Computed values

KTlS (space group P21/m), (100) surface, 11.1 Å film by vdW-DF3-opt1 -> EA 2.13 eV
gallium(II) oxide (space group #71), (100) facet, 9.8 Å thick layer by HSE06 -> EA 3.31 eV
K1 Li1 S1 (space group #129), (100) facet, 12.8 Å thick layer by PBEsol -> EA 1.56 eV
Ge1 K1 N1 O1 (space group #29), (100) facet, 8.6 Å thick layer by r2SCAN+rVV10 -> EA 2.25 eV
Ca1 Co1 H6 Li1 (space group #216), (110) facet, 4.7 Å thick layer by vdW-DF-C09 -> EA 2.23 eV
Ga4 In2 Se1 Te5, two-dimensional (2D) nanosheet by HSE06 (remark: doubtful) -> EA 3.38 eV
Ga1 In7 Se8, neutral Se-site vacancy (site 1 of 4) in a sheet, 32-atom simulation cell by HSE06 (remark: doubtful) -> EA 4.42 eV
YScIn2N4 (space group P4mm), (110) surface, 11.7 Å film by LDA -> EA 3.49 eV
scandium thiophosphate (space group #2), two-dimensional (2D) nanosheet, 2 monolayers by LDA -> EA 4.84 eV
α-cristobalite GeO2 (space group P41212), (001) surface, 5.4 Å film by r²SCAN -> EA 5.65 eV
CaPbO3 (space group Pnma), (100) surface, 11.8 Å film by MS-B86bl -> EA 5.13 eV
Cd1 O6 Sn5 (space group #6), two-dimensional (2D) nanosheet, 2 monolayers by rev-vdW-DF2 (remark: doubtful) -> EA 3.59 eV